CaLiGa₃ (I-4m2), -1.5% uniaxial strain along [100]
functional: DFT-LDA
average DOS within approximately ±0.2 eV of the Fermi level: 0.350 states/eV per atom
elastic strain energy: 1.185 meV/atom
tension-positive uniaxial stress: -1.257 GPa

LaFeSi (P4/nmm)
functional: HSE06 hybrid DFT
average DOS within approximately ±0.2 eV of the Fermi level: 0.760 states/eV per atom

Sc3CoAg2 (P4/mmm), on the lattice of Sc3CoCu2
functional: DFT-LDA
average DOS within approximately ±0.2 eV of the Fermi level: 0.823 states/eV per atom

ZrTa2C3 (Immm)
functional: DFT (PBEsol)
average DOS within approximately ±0.2 eV of the Fermi level: 0.289 states/eV per atom

AgCuCl₆ (R-3), at 3 GPa
functional: MS2
average DOS within approximately ±0.2 eV of the Fermi level: 0.684 states/eV per atom

Sn₂GeSiP₄ (I-4)
functional: r2SCAN meta-GGA
average DOS within approximately ±0.2 eV of the Fermi level: 0.144 states/eV per atom

Rb3K2HgSb2 (R-3m)
functional: DFT (PBEsol)
average DOS within approximately ±0.2 eV of the Fermi level: 0.477 states/eV per atom

Ti₂Te₃ (R-3), +3% biaxial strain in the (10-10) plane
functional: DFT (PBEsol)
average DOS within approximately ±0.2 eV of the Fermi level: 0.739 states/eV per atom
elastic strain energy: 15.16 meV/atom
half-trace of the in-plane stress tensor (compression negative): 3.171 GPa

SrVF₆ (Fm-3m)
functional: DFT (PBEsol)
average DOS within approximately ±0.2 eV of the Fermi level: 0.986 states/eV per atom
spin polarization ratio near the Fermi energy: 100 %
largest local spin magnetic moment μ_spin: 0.769 μB

AuAl (P2₁/m), +1% uniaxial strain along [001]
functional: HISS
average DOS within approximately ±0.2 eV of the Fermi level: 0.184 states/eV per atom

Nb₂Ru₇ (C2/m), on the lattice of Nb2Ni7
functional: DFT (PBEsol)
average DOS within approximately ±0.2 eV of the Fermi level: 0.979 states/eV per atom

In₂Sb₂S₃Te₃ (P2/m), +2.4% shear strain between [100] and [010]
functional: rev-vdW-DF2
average DOS within approximately ±0.2 eV of the Fermi level: 0.229 states/eV per atom
elastic strain energy: 1.218 meV/atom
stress in shear: 0.586 GPa

YSc2InAs (P4/mmm)
functional: WC
average DOS within approximately ±0.2 eV of the Fermi level: 0.520 states/eV per atom

TaW₂S₂Se₄ (P3m1)
functional: HSE06 hybrid DFT
average DOS within approximately ±0.2 eV of the Fermi level: 0.317 states/eV per atom

gold monosulfide (Fm-3m)
functional: r2SCAN+D3(BJ)
average DOS within approximately ±0.2 eV of the Fermi level: 0.428 states/eV per atom
average electron speed at the Fermi level: 10.37 10⁵ m/s

MnCoBi₃ (Cmmm)
functional: r2SCAN meta-GGA
average DOS within approximately ±0.2 eV of the Fermi level: 0.474 states/eV per atom
spin polarization ratio near the Fermi energy: -19.45 %
largest local spin magnetic moment μ_spin: 4.070 μB